Formula; Case; Method; Remark; Result
atomic Cl adsorbed on Si-terminated RhSi(011) (MnP structure type, axes b < a < c); surface cell area 1.58 nm²; RPBE//rev-vdW-DF2; not checked against measurements; "mean formation energy per adsorbate (0.6 per nm², against Cl2(g)) -2.00 eV; mean formation energy per adsorbate (2.5 per nm², against Cl2(g)) -1.98 eV; mean formation energy per adsorbate (3.8 per nm², against Cl2(g)) -1.93 eV; mean formation energy per adsorbate (5.1 per nm², against Cl2(g)) -1.89 eV; mean formation energy per adsorbate (6.3 per nm², against Cl2(g)) -1.67 eV; mean formation energy per adsorbate (7.6 per nm², against Cl2(g)) -1.54 eV"
originally adsorbate-free diamond(100) with rows of non-buckled dimers in 2×1 order, with 7.9 H nm⁻² added by adsorption; reaction H(g) → H(surface), 1.01 nm² surface cell; rev-vdW-DF2//r²SCAN+rVV10; "r2SCAN+rVV10 missed its lab check on metals; r2SCAN+rVV10's magnetism here may be an artefact"; mean reaction energy (from zero up to this coverage) -4.37 eV